PET-OMat, Reuss's bound at 300 K (on a structure that the potential relaxed and DFT didn't) predicts that tetragonal Ru2LuSi2 (I4/mmm) has a Reuss bulk modulus at 300 K by a learned potential of 154 GPa.

a learned potential, Reuss's bound at 300 K, on a structure that the potential relaxed and DFT didn't gives orthorhombic Fe2MoB2 (Pmc21) a Reuss bulk modulus at 300 K by a learned potential of 242.7 GPa.

PET-OMAD, Reuss's bound at 300 K (on a structure that the potential relaxed and DFT didn't) predicts that orthorhombic BiAuNa2 (Cmcm) has a Reuss bulk modulus at 300 K by a learned potential of 18 GPa.

a learned potential, Reuss's bound at 300 K, on a structure that the potential relaxed and DFT didn't gives orthorhombic CuF2 (Pbca) a Reuss bulk modulus at 300 K by a learned potential of 51.2 GPa.

a learned potential, Reuss's bound at 300 K, on a structure that the potential relaxed and DFT didn't predicts that hexagonal Tl7Pd3 (P63mc) has a Reuss bulk modulus at 300 K by a learned potential of 65.7 GPa.

a learned potential, Reuss's bound at 300 K, on a structure that the potential relaxed and DFT didn't gives Tb2Pd2In (P4/mbm) a Reuss bulk modulus at 300 K by a learned potential of 93.1 GPa.

PET-OMAD, Reuss's bound at 300 K (on a structure that the potential relaxed and DFT didn't) predicts that tetragonal Rh2BaSi2 (I4/mmm) has a Reuss bulk modulus at 300 K by a learned potential of 63 GPa.

a learned potential, Reuss's bound at 300 K, on a structure that the potential relaxed and DFT didn't predicts that cubic NiO has a Reuss bulk modulus at 300 K by a learned potential of 206.2 GPa. In the lab, NiO (Fm-3m) shows a bulk modulus of 205 GPa (bunsenite, single crystal, 298 K, adiabatic).

PET-OMat, Reuss's bound at 300 K, on a structure that the potential relaxed and DFT didn't predicts that TbLuW2C3 (Cm) has a Reuss bulk modulus at 300 K by a learned potential of 162.4 GPa.

a learned potential, Reuss's bound at 300 K, on a structure that the potential relaxed and DFT didn't gives hexagonal Sn4Ti2Zr3 (P63/mcm) a Reuss bulk modulus at 300 K by a learned potential of 108.5 GPa.

a learned potential, Reuss's bound at 300 K, on a structure that the potential relaxed and DFT didn't predicts that Yb2InPb2 (Cmmm) has a Reuss bulk modulus at 300 K by a learned potential of 36.7 GPa.

a learned potential, Reuss's bound at 300 K, on a structure that the potential relaxed and DFT didn't gives tetragonal Zn2Ir5SiB2 (P4/mbm) a Reuss bulk modulus at 300 K by a learned potential of 264.9 GPa.

a learned potential, Reuss's bound at 300 K, on a structure that the potential relaxed and DFT didn't predicts that tetragonal GaZn2Ir5B2 (P4/mbm) has a Reuss bulk modulus at 300 K by a learned potential of 242.2 GPa.

a learned potential, Reuss's bound at 300 K, on a structure that the potential relaxed and DFT didn't predicts that rhombohedral Cd2Au5MgPr2 (R-3m) has a Reuss bulk modulus at 300 K by a learned potential of 88.1 GPa.

PET-OMAD, Reuss's bound at 300 K, on a structure that the potential relaxed and DFT didn't predicts that hexagonal CdHgCa (P-62m) has a Reuss bulk modulus at 300 K by a learned potential of 31.4 GPa.

a learned potential, Reuss's bound at 300 K, on a structure that the potential relaxed and DFT didn't predicts that La4Ga3 (I-43d) has a Reuss bulk modulus at 300 K by a learned potential of 48.2 GPa.